Calculated properties

When a surface O atom (bonded to Si, and to Hf of the adsorbate; 0.9 Å below the adsorbate-free surface's top heavy atom; one of 2 alike) beside reacted HfBr4 (split into Br3Hf (on O and Si) and Br (on Si)) on dried amorphous SiO2 substrate with exposed, strained silicon sites and 1.4 × 10¹⁴ free OH groups per cm² (coverage 0.69 per nm²) is calculated with r2SCAN on r2SCAN+rVV10 geometries (remark: one small patch, and a learned potential made the glass; the surface is metastable, as it has a lower form; other products may be lower), the Bader charge of O (ground state) is -1.42 e and the Bader charge of O (with the core hole, counting its charge) is -0.82 e.
We ran B2GP-PLYP-D3(BJ)//ωB97X-D3(BJ) on electron-induced ion-pair dissociation of gaseous As2H4 into AsH2⁺ and AsH2⁻ (parent molecule: diarsane) (remark: not checked against measurements) and found that its thermochemical threshold energy at 0 K is 10.24 eV.
When the reaction C2H4(g) → C2H4* (addition to dangling bonds; one C atom bonds to the bare site) at a bare C atom at a step's edge on stepped (0001) surface of 4H-SiC (bilayer step height), all other surface sites capped by H (a neighbouring C bears H, 2.62 nm² cell) is calculated with r2SCAN+rVV10, the C-C distance at the transition state (a bond that the reaction forms) is 2.25 Å and the lower bound on the transition state's imaginary frequency is 333 cm-1.
We ran CCSD(T)//ωB97X-D3(BJ) on gaseous CoBr(CO) (name: bromo(carbonyl)cobalt) (remark: not checked against measurements) and found that its vertical ionization energy is 9.12 eV, its adiabatic ionization energy is 8.79 eV, its vertical electron affinity is 1.70 eV, its adiabatic electron affinity is 2.04 eV and its anion vertical detachment energy is 2.17 eV.
We ran HSE06 on vanadium incorporated on the Hf sublattice in hafnia (Pca21) (remark: this method missed its lab check) and found that its highest stable charge is 1 e and its lowest stable charge is -2 e.
When t-phase ZrO2 (P42/nmc) with 6.25% Y (cation-site basis) and 1.56% compensating O vacancies (O-site basis) (clamped to the polar phase's (001) plane at 0% biaxial strain, in its own lowest orientation, one quasi-random Zr30Y2O63 cell) is calculated with LDA (remark: not checked against measurements), the mean optical permittivity is 5.46.
We ran transition-state theory on ωB97M-V//r2SCAN+rVV10 on the reaction O-H* + Mo(NtBu)2(NMe2)2 → O-Mo(NtBu)(NHtBu)(NMe2)2* (Mo(NtBu)2(NMe2)2 = bis(tert-butylimido)bis(dimethylamido)molybdenum) on amorphous Ta2O5 surface bearing 4.7 OH groups per nm² (1.27 nm² cell, gas at 10 Pa) (remark: r2SCAN+rVV10 missed its lab check on sticking probabilities; a lower, reacted state exists; crowded by its periodic images; one patch of a glass that a learned potential made; the product can fall back, so it assumes a further step that takes 1 s; the slab has a lower form; with estimated vibrations) and found that its log10 of the net rate per site in s⁻¹, ignoring competing reactions (150 °C) is -2.0, its log10 of the net rate per site in s⁻¹, ignoring competing reactions (250 °C) is -1.7, its log10 of the net rate per site in s⁻¹, ignoring competing reactions (350 °C) is -3.7 and its log10 of the net rate per site in s⁻¹, ignoring competing reactions (450 °C) is -5.6.
We ran HSE06 on r2SCAN geometries on an In atom (neighbours O at 2.13, 2.15, 2.15, 2.21 and 2.37 Å; nearest metal Ga at 3.00 Å; 5.47 Å from the defect) at an O vacancy holding one H (charge 0; as H on metal; the missing O was bonded to 2 Ga and 1 Zn; nearest metals Ga at 1.7 Å, Ga at 1.8 Å, Zn at 3.1 Å, Zn at 3.4 Å and In at 3.8 Å) in low-density amorphous InGaZnO4 (5.24 g/cm³) (remark: a learned potential made the glass; this form is never the stable one in HSE06) and found that its net s spin on the atom (in its PAW sphere) is 0.001 electrons, its net p spin on the atom (in its PAW sphere) is 0.000 electrons and its net d spin on the atom (in its PAW sphere) is 0.000 electrons.
We ran r2SCAN on a Si–H defect pair (Si_B–H_i) in hexagonal boron nitride (at the measured lattice, charge 0, C3v symmetry, local vibrational mode: the only one, mainly a stretch of Si-H) and found that its isotope shift of the harmonic wavenumber (D in place of the defect's H) is -716.5 cm-1, its harmonic H/D wavenumber ratio (D in place of the defect's H) is 1.394 and its isotope shift of the harmonic wavenumber (³⁰Si in place of ²⁸Si at a Si 1.44 Å from the defect's H) is -2.2 cm-1.
When the gas-phase DEA pathway from CF3CH2CH3 to the fragment anion C2H5⁻ and its neutral counterpart CF3 (parent molecule: 1,1,1-trifluoropropane) is calculated with ωB97M-V//ωB97X-D3(BJ) (remark: not checked against measurements), the thermochemical threshold energy at 0 K is 4.61 eV.
When gaseous CHFClI (name: chlorofluoroiodomethane) is calculated with ωB97M-V//ωB97X-D3(BJ), the change in the cation's energy on relaxing from the neutral's geometry is -0.21 eV.
When gaseous AuCl(CO) (name: carbonylchlorogold) is calculated with ωB97M-V//ωB97X-D3(BJ) (remark: not checked against measurements), the vertical ionization energy is 10.39 eV, the adiabatic ionization energy is 10.32 eV, the vertical electron affinity is 0.48 eV, the adiabatic electron affinity is 0.80 eV and the anion vertical detachment energy is 1.77 eV.
We ran RPBE//rev-vdW-DF2 on the reaction Ru(dmpd)2(g) + 9 H2(g) → Ru(s) + 4 C2H4(g) + 6 CH4(g) (dmpd: 2,4-dimethylpentadienyl) (remark: this method missed its lab check, putting depositions too far uphill) and found that its electronic reaction energy is -6.53 eV, its reaction free energy with each gas at 1 bar (200 °C) is -6.61 eV, its reaction free energy with each gas at 1 bar (300 °C) is -6.85 eV and its reaction free energy with each gas at 1 bar (400 °C) is -7.05 eV.
When an O atom (bonded to 3 In; 3.68 Å from the defect) at an O vacancy (charge 0; the missing O was bonded to 3 In; nearest metals In at 2.0 Å, In at 2.1 Å, In at 2.3 Å, In at 2.9 Å and Zn at 3.2 Å) in In-Ga-Zn oxide (amorphous, 10:1:1 metal atomic ratio) is calculated with LAK on r2SCAN geometries (remark: such values missed their lab check; a learned potential made the glass; it may ionize in a larger cell), the quadrupole coupling C_Q of ¹⁷O is 3.49 MHz.
We ran RPBE on rescaled r2SCAN geometries on interstitial O (O_i) in ditantalum nitride (P-31m) (most stable site, O taken from H2O with release of H2) (remark: not checked against measurements) and found that its solution energy (without zero-point energy) is 1.30 eV and its solution energy (with zero-point energy from r2SCAN) is 1.09 eV.
We ran PBEsol ΔSCF on r2SCAN+rVV10 geometries on a surface O atom (bonded to Ti, and to Ti of the adsorbate; 0.3 Å below the adsorbate-free surface's top heavy atom) beside the adsorbed product of the step O-Ti(OiPr)3* + O3 → O-Ti(OiPr)2(OCMe2-OOOH)* (earlier: Ti(OiPr)4 binds at O-H and loses OiPr as iPrOH) on hydroxylated (001) surface of anatase TiO2 with 4.7 terminal OH groups per nm² (coverage 0.78 per nm²) (remark: its lab check passed, but had no case like this; the real surface's full reconstruction is left out; the product may have lower forms) and found that its core-level O 1s binding energy (from the vacuum level of the adsorbate-free surface, calibrated to one measured line) is 535.47 eV and its core-level O 1s binding-energy shift (relative to the substrate's own line) is -0.22 eV.